Calculated properties

DFT (r2SCAN) predicts that an O atom (bonded to 2 In and 2 Zn; 3.44 Å from the defect) at interstitial H (charge +1; as a hydroxyl; nearest metals Ga at 2.4 Å, Ga at 2.5 Å, Ga at 2.5 Å, Ga at 2.6 Å and Zn at 2.8 Å) in amorphous InGaZnO4 with a low mass density of 5.24 g cm⁻³ (remark: such values missed their lab check; a learned potential made the glass) has a ¹⁷O NMR quadrupolar coupling parameter C_Q of -2.96 MHz and an asymmetry parameter η of the electric field gradient tensor of 0.31.
HSE06-D3(BJ)//r2SCAN+rVV10 predicts that the etch step (*O)3Si(OH) + HF(g) + HF(g) → (*O)3SiF + HF(g) + H2O(g) (HF replacing OH, with a second HF as the proton's relay) on a-SiO2 with a free-OH surface coverage of 1.4 groups/nm² (initial coordination shell of the reacting Si: 4 O at 1.62, 1.64, 1.64 and 1.66 Å, scissile bond 1.62 Å, supercell area 1.45 nm²) (remark: one patch of a glass that a learned potential made; one site of one small amorphous model; other bonds change too; the surface is metastable, as it has a lower form) has a calculated thin-slab band gap including surface states after the reaction step and removal of any gaseous product of 6.94 eV, a slab HOMO energy vs. vacuum after reaction, with any gas-phase product removed of -8.97 eV and a vacuum-aligned lowest unoccupied level of the product slab, free of gaseous products of -2.03 eV.
rev-vdW-DF2 gives the formation of 2 NH2* from N2H4* on Mo(110) at a precoverage of 1.7 (CH3)3CN nm⁻² (A = 1.75 nm²) a stretched N–N distance of the dissociating bond in the transition state of 1.77 angstrom, a magnitude of the imaginary vibrational wavenumber at the saddle point, slab kept rigid of 555 1/cm, a q_Bader(ads) at the TS of -0.22 e and a zero-point energy correction to the forward activation energy of -0.10 eV.
transition-state theory on rev-vdW-DF2//r2SCAN+rVV10 gives bis(ethylcyclopentadienyl)ruthenium adsorbed on a full inhibitor layer of trimethoxy(propyl)silane (bound by Si(nPr)(OMe)3 + H* → SiC5H13O2* + CH4O; 2.5 per nm²), less one molecule per cell, on amorphous HfO2 film surface with an areal OH density of 6.7/nm² (supercell area of 1.19 nm²) (remark: not checked against measurements; one patch of a glass that a learned potential made; with estimated vibrations) a molecular desorption activation energy from the local Arrhenius slope at 250 °C of 0.79 eV, a log10 k_des (k_des in s⁻¹) for desorption of the intact molecule at 150 °C of 8.9, a log10 k_des (k_des in s⁻¹) for desorption of the intact molecule at 250 °C of 10.7 and a log10 k_des (k_des in s⁻¹) for desorption of the intact molecule at 350 °C of 11.9.